Calculated properties

1. α-alumina, Cu$_{\mathrm{i}}$, lowest-energy configuration for each charge state: r2SCAN (remark: the supercell may bias an open shell's anisotropy; not checked against measurements) ∂E^f/∂ε$_{biax}$, (001) plane, tensile ε > 0, q = +3, E$_F$ = VBM 52 meV/%, formation energy change per unit tensile strain under [100] uniaxial stress, q = +3, E$_F$ at the valence band maximum 18 meV/%
2. H_O in a-InGaZnO$_4$ (cooling rate 3 K/ps), Q = +1, H coordination: 1 × Ga at 1.71 Å, 2 × Zn at 1.82, 1.89 Å, H to nearest O: 2.52 Å: r2SCAN (remark: a learned potential made the glass; this method's wavenumbers just missed their lab check) highest harmonic vibrational frequency of H 1553 cm-1, Bader charge of H -0.49 e
3. the aqueous cleavage of the Si-N bond of Si(OH)3-NHCH3 (a cluster model of SiCN) by OH⁻, 3 further explicit waters, etchant at 1 mol/L, associative path: PBE0-D3(BJ)/SMD//B3LYP-D4 (remark: this method missed its lab check; in ωB97M-V/SMD it lies below a neighboring minimum, so is no barrier from that side) relative Gibbs energy of the third transition state (hydrogen transfer, 25 °C, separated reactants = 0) 1.2 kJ/mol
4. gas-phase dissociation Si(iPr)Cl3 → Si(iPr)Cl2 + Cl: ωB97M-V//ωB97X-D3(BJ) (remark: not checked against measurements) BDE at 0 K 4.89 eV
5. titanium trialuminide (I4/mmm), Ni$_{\mathrm{Al}}$, Al 2b site, D0_22 structure: r2SCAN (remark: not checked against measurements; it's magnetic in only some functionals) formation energy relative to the most stable Ni site in the extreme Al-rich limit, where a native defect has zero formation energy 2.18 eV, formation energy relative to the most stable Ni site in the extreme Ti-rich limit, where a native defect has zero formation energy 0.61 eV, ΔE$_f$ relative to the most stable Ni site (midpoint chemical potentials) 0.85 eV
6. CdPt$_5$P (P4/mmm), structure optimized with r2SCAN: HSE06 + Boltzmann transport with a constant relaxation time (remark: the same calculation in r2SCAN missed its lab check on Hall coefficients for a constant mean free path; a component's sign depends on the scattering that is assumed) ordinary low-field Hall coefficient R$_H$ for B ∥ a at 295 K (negative for electrons) 2.04 ×10⁻¹⁰ m³/C, ordinary part of the weak-field Hall coefficient at 295 K for H//c (R$_H$ < 0 if electron-like) 0.334 ×10⁻¹⁰ m³/C, low-field ordinary Hall constant at 295 K, averaged over field directions (positive if hole-like) 1.47 ×10⁻¹⁰ m³/C
7. a free-standing (110) film of 6 cation layers cut from tetragonal (P42/nmc) ZrO2, indexed on a 3.6 × 3.6 × 5.2 Å cell, with 1 H2O taken up on each face per 26 Å² cell: HSE06 on r2SCAN+rVV10 geometries (remark: not checked against measurements; it may have no barrier to the lower form; sensitive to the arrangement of H; only metastable; the k-mesh can miss a band edge) ionization potential (IP) at the face with the higher vacuum level 7.57 eV, ionisation potential referenced to the lower of the two faces' vacuum levels 7.48 eV, electron affinity χ on the side with the higher vacuum level 2.20 eV, electron affinity (E$_{vac}$ − E$_C$), lower-E$_{vac}$ surface 2.10 eV, theoretical bandgap energy (counting any surface states) 5.37 eV
8. Σ41 (443)[1-10] symmetric tilt grain boundary in diamond-cubic Si: r2SCAN (remark: not checked against measurements) work of separation (W$_{sep}$) 2.80 J/m^2
9. gaseous TaCl2(NMe2), name: dichloro(dimethylamido)tantalum: r2SCAN-D4//ωB97X-D3(BJ) (remark: not checked against measurements; a ground state's spin is unsure) ionization energy without geometry relaxation 6.44 eV, adiabatic ionization potential 6.36 eV, vertical first electron affinity 0.35 eV, adiabatic electron affinity (EA_a) 0.76 eV, VDE (anion) 0.92 eV
10. single Co adatom on the Ti(0001) surface: transition-state theory on PBEsol (remark: the same calculation in r2SCAN+rVV10 missed its lab check on barriers; the program warned about an electronic state; functionals disagree on its spin) k$_{hop}$ per path along the easiest direction (T = 25 °C) 6.2e+07 s⁻¹, k$_{hop}$ per path along the easiest direction (T = 100 °C) 5.4e+08 s⁻¹, k$_{hop}$ per path along the easiest direction (T = 250 °C) 6.4e+09 s⁻¹, k$_{hop}$ per path along the easiest direction (T = 400 °C) 2.5e+10 s⁻¹
11. a-In–Ga–Zn–O with cation ratio In:Ga:Zn = 4:2:3, Ga atom (neighbours O at 1.80, 1.84 and 1.93 Å; H at 1.58 Å; nearest metal Zn at 2.95 Å; 1.58 Å from the defect) at an O vacancy holding one H (charge +1; as H on metal; the missing O was bonded to 1 In, 1 Ga and 2 Zn; nearest metals Ga at 1.7 Å, Zn at 2.1 Å, In at 2.5 Å, Zn at 2.8 Å and Zn at 3.5 Å): LAK ΔSCF on r2SCAN geometries (remark: not checked against measurements; a learned potential made the glass; without the cell's charged background, about 0.2 eV higher per unit of positive charge) Ga 2p core-level binding energy shift relative to the Ga average in the defect-free film 0.38 eV
12. gas-phase reaction SrH2 → SrH + H: CCSD(T)//PBE0-D3(BJ) (remark: not checked against measurements) bond-breaking enthalpy at 298 K 236.1 kJ/mol